GaInZnO4 in R3m, rhombohedral, silicon dopant on an oxygen site, at the 3a Wyckoff position with 1 Zn + 3 In neighbours, average distance 2.13 Å / DD-RSH-CAM (remark: a lower state may be missing; an unsure finite-size correction; the host's gap may be too wide) / transition level ε(+6/+4) measured from the VBM: 2.25 eV / transition level ε(+6/+4) measured down from the CBM: 2.22 eV
HfSiO4 in I41/amd, interstitial B / G0W0@r2SCAN + r2SCAN relaxation energies (remark: a lower state may be missing; an unsure finite-size correction; the host's gap may be too narrow; not converged with the cell's size; not checked against measurements) / transition level ε(+3/+1) measured from the VBM: 4.88 eV
CdI2-type HfS2, interstitial arsenic / DD-RSH-CAM (remark: a lower state may be missing; this method missed its lab check) / transition level ε(+1/-1) measured from the VBM: 1.66 eV / transition level ε(+1/-1) measured down from the CBM: 0.39 eV
baddeleyite-type HfO2, lanthanum-vacancy pair (La_Hf–V_O), O site surrounded by 3 Hf atoms averaging 2.08 Å away, m_tot(q = +1) = 0 μB, m_tot(q = 0) = 1 μB / DFT-r2SCAN (remark: this method missed its lab check) / transition level ε(+1/0) measured from the VBM: 3.16 eV / donor ionization energy (+1/0): 1.42 eV
2H-WSe2 in P63/mmc, interstitial Ti / DD-RSH-CAM (remark: a lower state may be missing; a less sure level; less sure for a partly filled d or f shell; a charge may not be stable; this method missed its lab check) / transition level ε(+2/+1) measured from the VBM: 1.25 eV / transition level ε(+2/+1) measured down from the CBM: 0.26 eV
β-Si3N4, interstitial silver, total magnetic moment 1 μB for q = -2 and 0 μB for q = -3 / DFT-r2SCAN (remark: one charge is never the lowest (negative U); this method missed its lab check) / transition level ε(-2/-3) measured from the VBM: 4.62 eV / transition level ε(-2/-3) measured down from the CBM: 0.37 eV
ordered Hf0.5Zr0.5O2 in Pc, monoclinic, oxygen divacancy (V_O–V_O), ordered alloy, ground-state structure in each charge state / DD-r2SCAN (remark: its two charges lie on unlike sites or axes; not checked against measurements) / transition level ε(+1/0) measured from the VBM: 4.34 eV / pressure derivative of the (+1/0) level position above the valence-band maximum: -5 meV/GPa / pressure dependence of the (+1/0) level depth below E_C, d(E_C − E_T)/dP: 18 meV/GPa
Si, vacancy-hydrogen pair (V_Si–H_i), total magnetic moment 0 μB for q = +1 and 1 μB for q = 0 / HISS (remark: this method missed its lab check) / transition level ε(+1/0) measured from the VBM: 0.31 eV / donor ionization energy (+1/0): 1.12 eV
N dopant at the O site of amorphous Ga-Zn-O with cation ratio Ga:Zn = 1:1, on a threefold-coordinated O site with Ga (1.83, 1.88 Å) and Zn (1.99 Å) neighbors in the pristine host / DFT-HSE06 (remark: a learned potential made the glass; not checked against measurements, and a related check on crystals missed; one site in one model) / transition level ε(+1/-1) measured from the VBM: 1.68 eV
added Ru atom in a-MgSiO3, most stable site in each amorphous cell, cell-averaged / DFT-r2SCAN (remark: not checked against measurements; a learned potential made the glass; inside a band) / transition level ε(+4/+3) measured from the VBM: -0.04 eV
wurtzite GaN in P63mc, Pd on Ga's site, in its lowest form at each charge / DFT-HSE06 (remark: not checked against measurements) / transition level ε(+1/0) measured from the VBM: 0.57 eV / pressure derivative of the (+1/0) level position above the valence-band maximum: 3 meV/GPa / pressure dependence of the (+1/0) level depth below E_C, d(E_C − E_T)/dP: 35 meV/GPa
ZrO2 in Pca21, Ce on Zr's site / DFT-HSE06 (remark: less sure for a partly filled d or f shell; a charge may not be stable; the carriers may be the host's own; the host's gap may be too narrow; not checked against measurements) / transition level ε(-1/-3) measured from the VBM: 5.27 eV / transition level ε(-1/-3) measured down from the CBM: 0.25 eV